First-principles data

1. Pd8La3Sb4 (Fm-3m): DFT-r2SCAN shear modulus 25 GPa, Young's modulus 70 GPa
2. CrFeO3 (R32): r2SCAN+U shear modulus 105 GPa, Young's modulus 272 GPa
3. beta-indium(III) selenide (R-3m): r2SCAN+rVV10 shear modulus 21 GPa, Young's modulus 53 GPa
4. NiSr3O4 (Cmcm): r2SCAN+rVV10 shear modulus 36 GPa, Young's modulus 96 GPa
5. MoYN3 (C2/c): DFT-r2SCAN shear modulus 43 GPa, Young's modulus 105 GPa
6. Ga2FeN3 (Cmc21): DFT-r2SCAN shear modulus 92 GPa, Young's modulus 237 GPa
7. Co2CaO4 (Pnma): r2SCAN+rVV10 shear modulus 133 GPa, Young's modulus 333 GPa
8. V2AgLuTe4 (P21/m): DFT-r2SCAN shear modulus 27 GPa, Young's modulus 68 GPa
9. Bi2CaO4 (C2/c): DFT-r2SCAN shear modulus 21 GPa, Young's modulus 52 GPa
10. Sc4AsSe4 (I4/m): DFT-r2SCAN shear modulus 46 GPa, Young's modulus 113 GPa
11. Ru2CsP2 (I4/mmm): DFT-r2SCAN shear modulus 35 GPa, Young's modulus 87 GPa
12. Al2CdSiN4 (Pc): r2SCAN+rVV10 shear modulus 110 GPa, Young's modulus 279 GPa
13. MgCaNaSbSe (P3m1): DFT-r2SCAN shear modulus 24 GPa, Young's modulus 60 GPa
14. Mo4TiCdCs2O16 (P-1): DFT-r2SCAN shear modulus 13 GPa, Young's modulus 28 GPa
15. Ru3ReSi4 (Im-3m): DFT-r2SCAN shear modulus 111 GPa, Young's modulus 295 GPa
16. NbTiO3N (P21): DFT-r2SCAN shear modulus 108 GPa, Young's modulus 278 GPa